In2Ga2P3Bi (space group Cmm2)
functional: DFT-LDA
heat of formation: -0.1 eV per atom

PtAuSrSi2 (space group I-4m2)
functional: PET-OMAD-S (machine-learned potential)
heat of formation: -0.7 eV per atom